First-principles data

We ran optPBE-vdW on a neutral Te vacancy (site 2 of 3) in Hf2TiTe6 [P-3m1] (36-atom cell, from the pure elements) (remark: doubtful: it includes the strain energy of another functional's geometry) and found that its E_f is 2.39 eV.
We ran GGA-PBEsol on a neutral indium self-interstitial in trigonal In5GaAs3Sb3 [P3m1, no. 156] (36-atom cell, from the pure elements) and found that its E_f is 1.59 eV.
When a neutral C vacancy (site 3 of 7) in Zr3Ta4C7 [P1] (42-atom cell, from the pure elements) is calculated with GGA-PBEsol, the E_f is 0.51 eV.
When a neutral Pb interstitial in Pb4CdS5 [Immm] (30-atom cell, from the pure elements) is calculated with HSE (remark: doubtful: it includes the strain energy of another functional's geometry), the E_f is 2.25 eV.
We ran HSE on a neutral missing platinum atom (4-fold site) in tetragonal SrPt2GaGe [P4/nmm, no. 129] (30-atom cell, from the pure elements) (remark: doubtful: it includes the strain energy of another functional's geometry) and found that its E_f is 1.40 eV.
When a neutral molybdenum-on-tantalum antisite defect in cubic TaNbMoRh [F-43m, no. 216] (32-atom cell, from the pure elements) is calculated with PET-MAD-S 1.6 (machine-learned potential), the E_f is 0.84 eV.
We ran GGA-PBEsol on a neutral tin-on-silver antisite defect (site 1 of 6) in tetragonal Ag15InSn4 [P4/mmm, no. 123] (40-atom cell, from the pure elements) (remark: doubtful) and found that its E_f is 0.35 eV.
When a neutral P-on-Sb antisite (next to 4 Ga) in Ga3AlP2Sb2 [Pm] (32-atom cell, from the pure elements) is calculated with SevenNet-l3i5 (machine-learned potential), the E_f is -0.54 eV.